Calculated properties

Rh(CH<sub>2</sub>CHCH<sub>2</sub>)(CO)<sub>2</sub>(ads) → Rh(CO)<sub>2</sub>(ads) + CH<sub>2</sub>CHCH<sub>2</sub>(ads) on H-covered Rh(111), initial H coverage 9.9 atoms nm⁻², 1.01 nm² cell by harmonic transition-state theory on rev-vdW-DF2 (remark: this method missed its lab check on clean surfaces' barriers; the barrier may be too high, as the path starts above the reactants' lowest state; may be too fast, as any rise to the separated fragments isn't counted) -> log₁₀ of the forward rate constant k<sub>f</sub> (s⁻¹) at 200 °C -4.0, log₁₀ of the forward rate constant k<sub>f</sub> (s⁻¹) at 300 °C -1.1, log₁₀ of the forward rate constant k<sub>f</sub> (s⁻¹) at 400 °C 1.0, base-10 logarithm of the reaction probability per incident gas molecule at 300 °C, if not blocked by the layer 0.0
S in-diffusion at the Al-terminated (110) surface of γ-TiAl, indices of the four-atom cell, 1.5 S atoms/nm², from its most stable site on the surface to that up to 2.15 Å deep by BEEF-vdW on rescaled rev-vdW-DF2 geometries (remark: not checked against measurements; the saddle leads to a state with a displaced host atom) -> overall energy barrier without zero-point correction 3.11 eV
hydroxylated (101) face of α-cristobalite SiO<sub>2</sub> with 4.9 OH nm⁻² present as single silanols, band of the rock of CH3 bonded to N (mixed with the rock of CH3 bonded to C; the lower in wavenumber of 2 such; 2 modes per cell) at the reacting site before the step O-Hf(NEtMe)(OH)2* + H2O → O-Hf(OH)3* + HNEtMe (earlier: Hf(NEtMe)4 binds at O-H and loses NEtMe as HNEtMe, then H2O replaces the grafted group's NEtMe with OH, releasing HNEtMe (twice)), 1.6 nm² cell by rev-vdW-DF2 (remark: such values missed their lab check in r2SCAN+rVV10) -> intensity-weighted harmonic frequency ΣI_iω_i/ΣI_i 1073 cm-1
θ-Al2O3 (space group C2/m), Hf on Al's site next to a vacancy of Al, charge +1, spin 3/2, on the Al site with 4 O at a mean 1.77 Å and the Al site with 4 O at a mean 1.77 Å, about Cs symmetry, nucleus: O with 2 Al at 1.80 to 1.89 Å, with the most spin, mean of 2 alike by PBEsol on HSE06 geometries (remark: the ground state is unsure) -> ¹⁷O A<sub>iso</sub> -10.2 MHz, uniaxial hyperfine constant b of the oxygen-17 nucleus (A∥ = a + 2b) -33.8 MHz, C<sub>Q</sub>(¹⁷O) -10.7 MHz, local spin population from Voronoi analysis 0.670 electrons
amorphous ternary oxide containing indium and gallium in a mole ratio of 2 to 1, In atom (bonded to 6 O; 2.58 Å from the defect) at interstitial H (charge -1; as a hydroxyl; nearest metals Ga at 2.4 Å, In at 2.5 Å, In at 2.6 Å, In at 2.6 Å and In at 2.9 Å) by HSE06 on r2SCAN geometries (remark: such values missed their lab check, which had only other elements; a learned potential made the glass; it may ionize in a larger cell; metals trap two of the electrons, and in HSE06 such forms are almost never as stable as charge +1) -> C_Q (e²qQ/h) of ¹¹⁵In 134 MHz
Nb<sub>4</sub>N<sub>3</sub> (space group I4/mmm), gold hopping between interstitial positions by r2SCAN meta-GGA -> net atomic charge of Au from Bader analysis, lowest-energy state -1.10 e, Au magnetic moment in the lowest-energy configuration 0 Bohr magnetons, relaxation volume Ω<sub>rel</sub> of the lowest-energy state 18.3 Å3, d<sub>min</sub>(Au-Nb) in the lowest-energy configuration 2.45 Å, d<sub>min</sub>(Au-N) in the lowest-energy configuration 3.09 Å
amorphous InGaZnO<sub>4</sub> with 6.9 OH/nm², band of the antisymmetric deformation of CH3 bonded to Al (2 modes per cell) at the reacting site before the step O-AlMe(OiPr)* + H2O → O-Al(OH)(OiPr)* + CH4 (earlier: AlMe2(OiPr) monomer binds at O-H and loses Me as CH4), 1.2 nm² cell by GGA-PBEsol (remark: not checked against measurements; one small patch, and a learned potential made the glass; rough, from few k-points) -> IR intensity per cell summed over both in-plane directions 4.8 km/mol
wurtzite-structure GaN containing 12.5 at.% magnesium and 4.17 at.% tungsten relative to total cations, stress-free, one quasi-random Ga40Mg6W2N48 cell by GGA-PBEsol (remark: not checked against measurements) -> open-circuit LA velocity along c, v<sub>L</sub>^D 7.30 km/s